Simulation summary

| formula | space group | case | functional | remark | net unpaired spin inside the atomic Voronoi polyhedron [electrons] |
|---|---|---|---|---|---|
| monoclinic hafnium oxide | - | Ca$_\text{Hf}$–C$_\text{O}$ complex, charge 0, spin 1, on the O site with 3 Hf at a mean 2.08 Å, about C1 symmetry, nucleus: C with 1 O at 1.33 Å, 3 Hf at 2.34 to 2.75 Å and 1 Ca at 2.42 Å, part of the defect and with the most spin | r2SCAN on HSE06 geometries | - | 1.238 |
| gallium phosphide (GaP) | - | H$_\text{i}$–Cd$_\text{Ga}$ complex, charge -1, spin 1/2, about C3v symmetry, nucleus: Cd with 4 P at 2.50 to 2.68 Å, part of the defect, 4.18 Å from the atom with the most spin | DD-PBE0 on HSE06 geometries | this charge is never the stable one | 0.158 |
| diamond cubic Si | Fd-3m | Zn on Si's site next to interstitial Cr, charge -1, spin 5/2, about C3v symmetry, nucleus: Si with 4 Si at 2.36 Å, 4.53 Å from the atom with the most spin, mean of 3 alike | r2SCAN on HSE06 geometries | - | 0.009 |
| 4H-SiC | P63mc | Mg on Si's site next to Mg on Si's site, 4H polytype, charge +1, spin 5/2, on the hexagonal site of Si and the quasi-cubic site of Si, about Cs symmetry, nucleus: Si with 4 C at 1.84 to 1.88 Å, 3.89 Å from the atom with the most spin, mean of 2 alike | PBEsol on HSE06 geometries | not a gapped ground state in this method | 0.016 |